Crystal  Space group  Case  Theory  Result
orthorhombic Zn2Ir3Y3Mg  Amm2, orthorhombic  (010)-oriented surface, 18.3 Å thick film  r2SCAN  electron work function 2.9 eV
orthorhombic Co12TiTa3  Immm, orthorhombic  -  PET-OMat-S (machine-learned potential)  formation energy -0.2 eV/atom
Pd6Cu3AgSb2  Cm  -  PET-OMAD-S (machine-learned potential)  formation energy -0.2 eV/atom
tetragonal Co4Fe3Si  I4/mmm, tetragonal  neutral v(Fe) (8-fold site), relative to the pure elements, supercell of 32 atoms  PBEsol  E_form 1.2 eV